Calculations on the 99Ru Mössbauer spectrum of Hf$_5$Ru$_4$Pd (P4/mmm, No. 123) with r2SCAN yield a mean IS (vs. metallic Ru) of -0.06 mm/s.

With r2SCAN, we obtain for the 99Ru Mössbauer spectrum of TaRu3 (Pnma) a mean IS (vs. metallic Ru) of 0.02 mm/s.

Calculations on the 99Ru Mössbauer spectrum of Hf$_4$TaRu$_5$ (P4/mmm, No. 123) with r2SCAN yield a mean IS (vs. metallic Ru) of -0.09 mm/s.

Calculations on the 99Ru Mössbauer spectrum of Ti$_5$Ru$_4$Ir (P4/mmm, No. 123) with r2SCAN yield a mean IS (vs. metallic Ru) of 0.02 mm/s.

Calculations on the 99Ru Mössbauer spectrum of V$_6$Ru$_5$Pt (Immm, No. 71) with r2SCAN yield a mean IS (vs. metallic Ru) of 0.08 mm/s.

With r2SCAN, we obtain for the 99Ru Mössbauer spectrum of Sc$_4$Ru$_3$Pt (R$\bar{3}$m, No. 166) a mean IS (vs. metallic Ru) of -0.16 mm/s.

Calculations on the 99Ru Mössbauer spectrum of Y$_6$Ru$_2$Ga (Immm, No. 71) with r2SCAN yield a mean IS (vs. metallic Ru) of 0.20 mm/s.

With r2SCAN, we obtain for the 99Ru Mössbauer spectrum of MoRu$_3$ (P$\bar{6}$m2, No. 187) a mean IS (vs. metallic Ru) of 0.03 mm/s.